HSE06 on r²SCAN geometries run on low-density non-crystalline InGaZnO4 (mass density 5.24 g/cm³), In atom (bonded to 5 O; 2.75 Å from the defect) at interstitial H (charge +1; as a hydroxyl; nearest metals Zn at 2.5 Å, Zn at 2.6 Å, Zn at 2.6 Å, In at 2.7 Å and In at 3.2 Å) (remark: such values missed their lab check, which had only other elements; a learned potential made the glass; includes a lasting rearrangement of the glass) finished: nuclear quadrupole interaction constant C_Q(¹¹⁵In) = 252 MHz